Calculated properties

HSE06+BSE run on cubic Li3AsO4 (P-43n), -1.5% biaxial strain in the (001) plane finished: binding energy of the lowest direct exciton = 1.024 eV, reflectance at 589 nm = 7.943 %, refractive index at 589 nm = 1.785